First-principles data

## Cs2Ce2SeS3 (P3m1)
r2SCAN+rVV10 results
electron density of states mass: 1.9 m_e
effective density of conduction states at 300 K: 6.3e+19 per cm³
distance to the next conduction band of its spin: 0.06 eV
distance to the conduction bottom of the other spin: 0.01 eV
hole mass: 39 m_e
hole density of states mass: 16 m_e

## AlNb4Te4Se4 (F-43m)
r2SCAN+rVV10 results
electron density of states mass: 2.5 m_e
effective density of conduction states at 300 K: 9.7e+19 per cm³
distance to the next conduction band of its spin: 0.23 eV
distance to the conduction bottom of the other spin: 0.12 eV
hole mass: 6.2 m_e
hole density of states mass: 6.3 m_e

## calcium metasilicate (P2<sub>1</sub>/m)
r2SCAN results
electron density of states mass: 0.50 m_e
effective density of conduction states at 300 K: 8.8e+18 per cm³
distance to the next conduction band: 0.89 eV
hole mass: 5.3 m_e
hole density of states mass: 6.4 m_e
effective density of valence states at 300 K: 4.1e+20 per cm³

## LiMnAsO4 (Pnma)
r2SCAN+U results
electron density of states mass: 0.47 m_e
effective density of conduction states at 300 K: 8.1e+18 per cm³
distance to the next conduction band of its spin: 1.14 eV
hole mass: 13 m_e
hole density of states mass: 11 m_e
effective density of valence states at 300 K: 9.4e+20 per cm³

## C<sub>14</sub>H<sub>20</sub>N<sub>2</sub>O<sub>2</sub> (P2<sub>1</sub>/c)
r2SCAN+rVV10 results
electron density of states mass: 8.4 m_e
effective density of conduction states at 300 K: 6.1e+20 per cm³
distance to the next conduction band: 0.00 eV
hole mass: 39 m_e
hole density of states mass: 20 m_e
effective density of valence states at 300 K: 2.3e+21 per cm³

## AgRuF5 (C2/c)
r2SCAN results
electron density of states mass: 23 m_e
effective density of conduction states at 300 K: 2.8e+21 per cm³
distance to the next conduction band of its spin: 0.00 eV
hole mass: 7.1 m_e
hole density of states mass: 11 m_e
effective density of valence states at 300 K: 9.4e+20 per cm³

## Cr<sub>2</sub>ZnBaO<sub>8</sub> (R-3)
r2SCAN results
electron density of states mass: 13 m_e
effective density of conduction states at 300 K: 1.1e+21 per cm³
distance to the next conduction band: 0.06 eV
hole mass: 4.2 m_e
hole density of states mass: 13 m_e
effective density of valence states at 300 K: 1.2e+21 per cm³

## Y<sub>2</sub>SrSi<sub>2</sub>S<sub>8</sub> (Cc)
r2SCAN results
electron density of states mass: 8.1 m_e
effective density of conduction states at 300 K: 5.8e+20 per cm³
distance to the next conduction band: 0.00 eV
hole mass: 6.4 m_e
hole density of states mass: 8.6 m_e
effective density of valence states at 300 K: 6.4e+20 per cm³

## Sr2GdRuO6 (P21/c)
r2SCAN results
electron density of states mass: 1.9 m_e
effective density of conduction states at 300 K: 6.4e+19 per cm³
distance to the next conduction band of its spin: 0.36 eV
hole mass: 3.3 m_e
hole density of states mass: 3.8 m_e
effective density of valence states at 300 K: 1.9e+20 per cm³

## VKO<sub>2</sub>Cl (P2<sub>1</sub>/m)
r2SCAN+U results
electron density of states mass: 4.2 m_e
effective density of conduction states at 300 K: 2.2e+20 per cm³
distance to the next conduction band of its spin: 0.04 eV
distance to the conduction bottom of the other spin: 0.69 eV
hole mass: 5.4 m_e
hole density of states mass: 10 m_e

## Fr3RbTe2 (P-4m2)
r2SCAN+rVV10 results
electron density of states mass: 0.29 m_e
effective density of conduction states at 300 K: 3.8e+18 per cm³
distance to the next conduction band: 0.91 eV
hole mass: 2.2 m_e
hole density of states mass: 2.2 m_e
effective density of valence states at 300 K: 8.4e+19 per cm³

## MoNaKO<sub>4</sub> (P2<sub>1</sub>/m)
r2SCAN results
electron density of states mass: 4.9 m_e
effective density of conduction states at 300 K: 2.7e+20 per cm³
distance to the next conduction band: 0.00 eV
hole mass: 6.6 m_e
hole density of states mass: 12 m_e
effective density of valence states at 300 K: 1.1e+21 per cm³

## AuSe<sub>4</sub>S<sub>2</sub>Cl<sub>2</sub> (P-1)
r2SCAN+rVV10 results
electron density of states mass: 4.4 m_e
effective density of conduction states at 300 K: 2.3e+20 per cm³
distance to the next conduction band of its spin: 0.91 eV
hole mass: 5.4 m_e
hole density of states mass: 8.9 m_e
effective density of valence states at 300 K: 6.7e+20 per cm³

## C<sub>11</sub>H<sub>9</sub>F<sub>3</sub>N<sub>2</sub>O<sub>3</sub> (P-1)
r2SCAN+rVV10 results
electron density of states mass: 10 m_e
effective density of conduction states at 300 K: 8e+20 per cm³
distance to the next conduction band: 0.03 eV
hole mass: 5.0 m_e
hole density of states mass: 5.7 m_e
effective density of valence states at 300 K: 3.4e+20 per cm³

## half-Heusler SnPtHf
r2SCAN results
electron density of states mass: 1.8 m_e
effective density of conduction states at 300 K: 5.9e+19 per cm³
distance to the next conduction band: 0.77 eV
hole mass: 0.64 m_e
hole density of states mass: 2.5 m_e
effective density of valence states at 300 K: 9.7e+19 per cm³

## C<sub>10</sub>H<sub>8</sub>O<sub>6</sub>Pb (C2/c)
r2SCAN+rVV10 results
electron density of states mass: 5.1 m_e
effective density of conduction states at 300 K: 2.9e+20 per cm³
distance to the next conduction band: 0.01 eV
hole mass: 7.8 m_e
hole density of states mass: 11 m_e
effective density of valence states at 300 K: 9.6e+20 per cm³

## CePbKCl<sub>6</sub> (P-31c)
r2SCAN+U results
electron density of states mass: 39 m_e
effective density of conduction states at 300 K: 6e+21 per cm³
distance to the next conduction band of its spin: 0.00 eV
distance to the conduction bottom of the other spin: 0.81 eV
hole density of states mass: 25 m_e
effective density of valence states at 300 K: 3.1e+21 per cm³

## AmLiCl<sub>4</sub> (I4<sub>1</sub>/a)
r2SCAN results
electron density of states mass: 7.3 m_e
effective density of conduction states at 300 K: 5e+20 per cm³
distance to the next conduction band of its spin: 0.00 eV
distance to the conduction bottom of the other spin: 2.68 eV
hole mass: 6.8 m_e
hole density of states mass: 6.6 m_e

## CuFrS (Cmcm)
r2SCAN+rVV10 results
electron density of states mass: 0.59 m_e
effective density of conduction states at 300 K: 1.1e+19 per cm³
distance to the next conduction band: 0.06 eV
hole mass: 0.70 m_e
hole density of states mass: 2.0 m_e
effective density of valence states at 300 K: 7e+19 per cm³

## BiAg<sub>2</sub>SbSe<sub>4</sub> (Imma)
r2SCAN results
electron density of states mass: 0.93 m_e
effective density of conduction states at 300 K: 2.2e+19 per cm³
distance to the next conduction band: 0.00 eV
hole mass: 0.38 m_e
hole density of states mass: 0.84 m_e
effective density of valence states at 300 K: 1.9e+19 per cm³

## triclinic C14H12AgN3O5 (P-1)
r2SCAN+rVV10 results
electron density of states mass: 8.1 m_e
effective density of conduction states at 300 K: 5.8e+20 per cm³
distance to the next conduction band: 0.27 eV
hole mass: 35 m_e
hole density of states mass: 15 m_e
effective density of valence states at 300 K: 1.5e+21 per cm³

## CeCsPo<sub>2</sub> (R-3m)
r2SCAN+rVV10 results
electron density of states mass: 22 m_e
effective density of conduction states at 300 K: 2.5e+21 per cm³
distance to the next conduction band of its spin: 0.00 eV
hole density of states mass: 26 m_e
effective density of valence states at 300 K: 3.4e+21 per cm³
distance to the next valence band of its spin: 0.51 eV

## C<sub>20</sub>H<sub>32</sub>CoN<sub>10</sub>O<sub>8</sub> (P-1)
r2SCAN+rVV10 results
electron density of states mass: 12 m_e
effective density of conduction states at 300 K: 1e+21 per cm³
distance to the next conduction band of its spin: 0.79 eV
distance to the conduction bottom of the other spin: 0.81 eV
hole density of states mass: 15 m_e
effective density of valence states at 300 K: 1.4e+21 per cm³

## C5H11NO (P21/c)
r2SCAN+rVV10 results
electron density of states mass: 18 m_e
effective density of conduction states at 300 K: 2e+21 per cm³
distance to the next conduction band: 0.00 eV
hole mass: 31 m_e
hole density of states mass: 18 m_e
effective density of valence states at 300 K: 2e+21 per cm³